First-principles data

ZrSi (space group Cmmm, orthorhombic) by DFT-r2SCAN => net magnetic moment μ 0.00 μ_B/atom
RbSr5Cr8P8 (space group P4/mmm, tetragonal) by r²SCAN+rVV10 => mean atomic volume 22.6 Å³/atom
HfTi3O8 (space group P-1, triclinic) by r²SCAN+rVV10 => formation enthalpy -3.46 eV/atom
Bi4Ti9O18 (space group P-1) by DFT-PBEsol => net magnetic moment μ 0.00 μ_B/atom
Cs11Sb3O13 (space group P1, triclinic) by DFT-HSE06 => theoretical band gap 2.16 eV
W2Pt2C (space group P-3m1), (01-11) surface by DFT-r2SCAN => WF 4.66 eV
Sr2TaN3 (space group Cmc21, orthorhombic) by DFT-r2SCAN => modulus of elasticity in shear 33 GPa, Young modulus 88 GPa
CaRh2Zn3(21-30) slab (space group P6/mmm, hexagonal) by DFT-PBEsol => surface energy per unit area 1.41 J m⁻²
MnAl2Ge (space group Cmcm, orthorhombic) by DFT-r2SCAN => mean atomic volume 14.9 Å³/atom
TiCoRuGa (space group F-43m, cubic) by DFT-r2SCAN => net magnetic moment μ 0.00 μ_B/atom
Ba6WO6F6(0001) slab (space group R-3, rhombohedral) by r²SCAN+rVV10 => ionization potential (IP) 5.13 eV
Pt2GaO6 (space group P42/mnm) by DFT-PBEsol => calculated density 9.79 g cm⁻³, E_compound − E_competing phases -15 meV/atom, density of states at the Fermi energy 0.57 per eV per atom